Calculated properties

* rhombohedral Li2Sm2Zn15 (space group R-3m): r2SCAN shear elastic modulus 48 GPa, E 121 GPa
* Nb3Co3C (space group Fd-3m): PBEsol shear elastic modulus 131 GPa, E 335 GPa
* C15 HfFe2: r2SCAN shear elastic modulus 97 GPa, E 241 GPa
* rhombohedral Pd2Ag3 (space group R-3m): r2SCAN shear elastic modulus 43 GPa, E 116 GPa
* rhombohedral Bi2GeSe4 (space group R3m): r2SCAN+rVV10 shear elastic modulus 22 GPa, E 54 GPa
* cubic ThBi (space group Fm-3m): r2SCAN+rVV10 shear elastic modulus 30 GPa, E 80 GPa
* rhombohedral Y4N3 (space group R-3m): r2SCAN shear elastic modulus 56 GPa, E 145 GPa
* Ni2N (space group P4/mmm): r2SCAN shear elastic modulus 85 GPa, E 229 GPa
* tetragonal ScHfBi (space group I4/mmm), no spin: r2SCAN+rVV10 shear elastic modulus 38.5 GPa, E 101 GPa
* SrCaZn2 (space group Pmc21): r2SCAN shear elastic modulus 12 GPa, E 33 GPa
* monoclinic Ca2GaSnN (space group P21/m): r2SCAN shear elastic modulus 36 GPa, E 88 GPa
* cubic Ti(CO3)2 (space group Pa-3): r2SCAN+rVV10 shear elastic modulus 14 GPa, E 38 GPa
* tetragonal ZrCu2Zn9 (space group I41/amd): r2SCAN shear elastic modulus 62 GPa, E 157 GPa
* rhombohedral Zr2B (space group R-3m): r2SCAN shear elastic modulus 65 GPa, E 166 GPa
* Heusler Ni2HfAl (space group Fm-3m): r2SCAN shear elastic modulus 50 GPa, E 136 GPa
* tetragonal Ca5Si3 (space group I4/mcm): r2SCAN shear elastic modulus 31 GPa, E 75 GPa
* monoclinic Ti3Al7 (space group C2/m): r2SCAN shear elastic modulus 87 GPa, E 209 GPa
* rhombohedral ZrTa2C2 (space group R-3m): r2SCAN shear elastic modulus 165 GPa, E 406 GPa
* SrAgP (space group P63/mmc): r2SCAN shear elastic modulus 39 GPa, E 98 GPa
* potarite (PdHg) (space group P4/mmm): r2SCAN shear elastic modulus 36 GPa, E 100 GPa
* MgPd3 (space group Imm2): r2SCAN shear elastic modulus 45 GPa, E 122 GPa
* orthorhombic InAlBiAs (space group I212121): r2SCAN shear elastic modulus 27 GPa, E 68 GPa
* tetragonal Ba2Cd (space group I4/mmm): r2SCAN+rVV10 shear elastic modulus 9 GPa, E 23 GPa
* orthorhombic Y2MoO5 (space group Pnma): r2SCAN shear elastic modulus 107 GPa, E 272 GPa
* rhombohedral Pt3Au2 (space group R-3m): r2SCAN shear elastic modulus 43 GPa, E 121 GPa
* monoclinic Gd24InGa7O48 (space group Cm): r2SCAN shear elastic modulus 61 GPa, E 161 GPa
* tetragonal SrCu2O2 (space group I41/amd): PBEsol shear elastic modulus 29 GPa, E 77 GPa
* cubic LiMgPdSb (space group F-43m): r2SCAN+rVV10 shear elastic modulus 25 GPa, E 68 GPa
* Dion–Jacobson layered perovskite CsBa2Nb3O10: r2SCAN shear elastic modulus 51 GPa, E 129 GPa
* monoclinic Ti16C5N3 (space group Cm): r2SCAN shear elastic modulus 84 GPa, E 215 GPa
* HfGeS (space group P4/nmm): r2SCAN shear elastic modulus 88 GPa, E 217 GPa
* orthorhombic Zn2BeO3 (space group Cmc21): r2SCAN shear elastic modulus 69 GPa, E 183 GPa